DFT results

Crystal  Space group  Theory  Result  lab value
Zn2Cu  Cmcm  DFT (r2SCAN)  enthalpy of formation -0.08 eV per atom  Zn2Cu (phase not stated): formation enthalpy -10.413 kcal/mol
K3GeO3NH2  P-1  hybrid DFT (HSE06)  computed band-gap energy 5.00 eV  -
NpCs2O2Se2  C2/m  r²SCAN+rVV10  computed smallest direct gap 1.00 eV; computed SOC-corrected band gap 0.82 eV  -
Al2Pt7Ba3  R-3m  DFT (r2SCAN)  enthalpy of formation -0.96 eV per atom  -
PtSe  P42/mmc  DFT (r2SCAN)  DOS effective mass md* of the conduction band 0.66 m_e; effective density of states in the conduction band at 300 K 1.4e+19 per cm³; ΔE to next CB 1.74 eV; hole effective mass mh* 0.61 m_e; valence band DOS mass 1.2 m_e; effective density of states for holes at T = 300 K 3.5e+19 per cm³  -
Zn2Au3Ca3  Cmcm  DFT (r2SCAN)  DOS at the Fermi level 0.44 per eV per atom  -
NbNa2RbO4  I-42m  DFT (r2SCAN)  me* in the ab plane 0.64 m_e; effective electron mass in the c direction 0.73 m_e  -
CrLi4SiO6  C2  r²SCAN+U  effective density of states for holes at T = 300 K 6.8e+19 per cm³; energy separation to the next valence band of the same spin 0.30 eV; energy distance to the opposite-spin VBM 0.90 eV  -
Hf4BTe5  C2/m  r²SCAN+rVV10  bulk resistivity times mean free path along the axis where the product is largest 77.6 ×10⁻¹⁶ Ω m²  -
Cs6ReP4  P63mc  hybrid DFT (HSE06)  computed band-gap energy 0.00 eV  -
brownmillerite-type FeMnCa2O5  -  r²SCAN+U  B/G ratio 2.25; compressional wave velocity 7.24 km/s; sound velocity vT (shear mode) 3.82 km/s; mean sound velocity vm 4.27 km/s; ΘD 551 K; κ_min 1.6 W/m·K  -
TaZrSb  I4/mmm  DFT (r2SCAN)  density of states at the Fermi level with spin-orbit coupling 0.44 per eV per atom  -
Sc2ZnS4  Pnma  DFT (r2SCAN)  volume 20.7 Å³ per atom  -
Cu4Se3Br  Pmn21  DFT (r2SCAN)  DOS at the Fermi level 0.65 per eV per atom  -
CuIrCa3  Pmmn  DFT (r2SCAN)  CIELAB lightness 75; a* coordinate in CIELAB color space -2; b* 6; chroma C* 6  -
Ce4N2Se3  Pnma  r²SCAN shifted to the HSE06 gap  a-axis refractive index at 589 nm 2.83; index of refraction for b-polarized light (589 nm) 2.88; index of refraction along c at a wavelength of 589 nm 2.79  -
ScAgS2  R-3m  hybrid DFT (HSE06)  computed band-gap energy 2.45 eV  -
MnCeRbS3  Cmcm  r²SCAN+rVV10  DOS-weighted average of E − E_VBM over occupied Mn 3d states -3.73 eV; number of electrons in occupied 3p states per S atom 4.9; DOS-weighted average of E − E_VBM over occupied S 3p states -3.41 eV  -
Ba2ZrF8  Pnma  DFT (r2SCAN)  b-axis electron effective mass 6.4 m_e  -
C13H19BO3  P-1  r²SCAN+rVV10  ⟨V_Bader⟩(C) 9.3 Å³; ⟨V_Bader⟩(H) 6.6 Å³; ⟨V_Bader⟩(B) 2.0 Å³; ⟨V_Bader⟩(O) 15.1 Å³  -
Ga2Au2AgMgY3  Amm2  DFT (r2SCAN)  CIELAB lightness 79; a* coordinate in CIELAB color space 3; b* 0.00; chroma C* 3  -
RhCa3NaO6  R-3c  DFT (r2SCAN)  enthalpy of formation -2.31 eV per atom  -
ScRuB4  Pbam  DFT (r2SCAN)  unscreened free-electron (Drude) plasma energy 3.03 eV; lowest principal unscreened plasma frequency 2.85 eV; lowest plasmon frequency 22.42 eV; solar absorptivity of the opaque material 51 %; visible transmittance T_vis at a film thickness of 10 nm 25 %; hyperbolic window width 0.00 eV  -
Ga3AuMg3Ge2  P-62m  DFT (r2SCAN)  DOS at the Fermi level 0.23 per eV per atom  -